Computed values

crystal, space group, system, theory, result, lab value
monoclinic Na4CoO3, "Cc, monoclinic", -, r2SCAN+U, calculated direct gap E_g^dir 1.95 eV, -
cubic Ir7Pt, "Fm-3m, cubic", -, r2SCAN+rVV10, theoretical density 22.52 g/cc; energy above the convex hull of competing phases 53 meV per atom; cohesive energy (E_coh) 7.36 eV per atom; density of states at the Fermi level 0.99 per eV per atom, -
AsTeSe3, P21/m, (001) surface, r2SCAN+rVV10, surface energy σ 0.17 J/m2, -
stannite Cu2CdSiTe4, I-42m, -, Boltzmann equation in r2SCAN+rVV10, "off-diagonal fraction κ_OD/κ_L at room temperature (BTE, r2SCAN) 1.94 %; ratio of maximum to minimum directional lattice thermal conductivity at room temperature from the Boltzmann transport equation with the r2SCAN functional 1.28; lattice thermal conductivity along the least conductive direction at room temperature (BTE, r2SCAN) 4.25 W m⁻¹ K⁻¹; mean phonon Γ/ω at room temperature (r2SCAN BTE) 1.57 %; mean κ_lat at room temperature obtained by solving the phonon Boltzmann equation with r2SCAN force constants 5.04 W m⁻¹ K⁻¹", -
triclinic Mg11V6O26, "P-1, triclinic", -, r2SCAN+U, mean atomic volume 11.7 Å^3/atom, -
tetragonal Bi2O2Se (001) surface, "I4/mmm, tetragonal", -, r2SCAN+rVV10, surface energy σ 0.67 J/m2, -
In2Nb3Se4S2, P-6m2, -, G₀W₀@r2SCAN, G0W0 band narrowing at the Fermi level (r2SCAN starting point) 7 %; occupied bandwidth from G₀W₀ on top of r²SCAN 8.35 eV; quasiparticle residue Z_F at the Fermi surface in G₀W₀ starting from r2SCAN 0.677, -
monoclinic Si2Te, "P2/c, monoclinic", -, optB86b-vdW, magnetization M 0.00 μB/atom, -
monoclinic Mg2Pd2Ga, "C2/c, monoclinic", -, r²SCAN, "rms group velocity of electrons at the Fermi energy 7.08 10⁵ m/s; Drude plasma frequency for E ∥ a 4.22 eV; unscreened plasma frequency along b 3.81 eV; ω_p,c 6.25 eV", -
tetragonal YGa6, "P4/nbm, tetragonal", -, r²SCAN, "maximum phonon frequency ω_max at the Gamma point (no NAC) 262 cm⁻¹; lowest optic-mode frequency ω_opt,min -18 cm⁻¹", -
NaAlP2S6, Fdd2, -, HSE, calculated direct gap E_g^dir 3.77 eV, -
tetragonal ordered ZnTe0.8S0.2, "I-4, tetragonal", "temperature: 900, bands: hse06, carriers: electrons, doping: 19", r2SCAN's bands fitted to HSE06's (with spin-orbit coupling), E_CBM − E_VBM of the bands used (HSE06+SOC) 2.05 eV, -
tetragonal MgZnSi2P4, "I-4, tetragonal", -, "r2SCANh, of the electrons alone, at long wavelengths", birefringence Δn 0.014; optical refractive index 2.858, -
monoclinic Ni2Sb3Te, "Pm, monoclinic", -, r2SCAN+rVV10, theoretical density 7.94 g/cc; energy above the convex hull of competing phases 10 meV per atom; cohesive energy (E_coh) 3.67 eV per atom; density of states at the Fermi level 0.42 per eV per atom, -
CuSiON, Cmce, -, HSE, "κ_L along the highest-κ_L direction (BTE, HSE06, 300 K) 38.51 W m⁻¹ K⁻¹; HSE06 gain in phonon thermal conductivity at room temperature on removing isotope scattering 2.8 %", -
hexagonal LuPtP, "P-6m2, hexagonal", -, r²SCAN, theoretical density 12.18 g/cc; energy above the convex hull of competing phases -30 meV per atom; cohesive energy (E_coh) 5.87 eV per atom; density of states at the Fermi level 0.32 per eV per atom, -
orthorhombic Mg2InPN4, "Pmn21, orthorhombic", -, r²SCAN, "a-axis lattice thermal conductivity at room temperature (r2SCAN, phonon BTE) 33.16 W m⁻¹ K⁻¹; lattice thermal cond. κ_latt ∥ b (T = 300 K, r2SCAN, Boltzmann eq.) 25.15 W m⁻¹ K⁻¹; κ_L along c at room temperature (r2SCAN-BTE) 33.76 W m⁻¹ K⁻¹; mean free path above which phonons carry half of the heat at room temperature (Boltzmann transport, r²SCAN) 361.1 nm; direction-averaged phonon thermal conductivity of the isotopically pure crystal at room temperature from the Boltzmann transport equation with r2SCAN 31.23 W m⁻¹ K⁻¹; fractional four-phonon contribution to the inverse lifetime of heat-carrying phonons at room temperature from Boltzmann transport theory at the r2SCAN level 2.1 %", -
monoclinic LiGe2Te3, "C2/m, monoclinic", -, r2SCAN+rVV10, theoretical density 5.22 g/cc; energy above the convex hull of competing phases 46 meV per atom; cohesive energy (E_coh) 3.18 eV per atom, -
tetragonal Zr4Fe4Si7 (210) surface, "I4/mmm, tetragonal", -, r²SCAN, surface energy σ 2.41 J/m2, -
cubic RbMnF3, -, -, r2SCAN+rVV10, shear modulus μ 35 GPa; tensile modulus 90 GPa, "shear modulus 34.1 GPa (perovskite (cubic), 295 K, Hill average from single-crystal constants, ultrasonic pulse)"
Ba2ZnAs2, Ibam, -, "r2SCAN with independent particles and HSE06's gap, at long wavelengths", independent-particle birefringence Δn in the long-wavelength limit 0.210; independent-particle refractive index in the long-wavelength limit 3.01, -
tetragonal CaCu4As3, "P4/mmm, tetragonal", -, r²SCAN, "maximum phonon frequency ω_max at the Gamma point (no NAC) 217 cm⁻¹; lowest optic-mode frequency ω_opt,min -25 cm⁻¹", -
orthorhombic W3B, "Cmcm, orthorhombic", -, r²SCAN, ΔH_f -0.12 eV per atom, -
monoclinic CeVO4F, "C2/m, monoclinic", -, r2SCAN+U, "κ_L along a at room temperature (BTE, r2SCAN+U) 1.67 W m⁻¹ K⁻¹; b-axis κ_L at room temperature from the phonon BTE with r2SCAN+U 1.23 W m⁻¹ K⁻¹; c-axis lattice thermal conductivity at room temperature from the Boltzmann transport equation with r2SCAN+U 1.79 W m⁻¹ K⁻¹; lattice thermal conductivity along the most conductive direction at room temperature (BTE, r2SCAN+U) 1.80 W m⁻¹ K⁻¹; mean free path at which the normalized cumulative κ_ph reaches 0.5 at room temperature in r²SCAN+U BTE calculations 3.0 nm; directionally averaged isotopically pure lattice thermal conductivity κ_lat at room temperature from the Boltzmann transport equation with r²SCAN+U 1.57 W m⁻¹ K⁻¹", -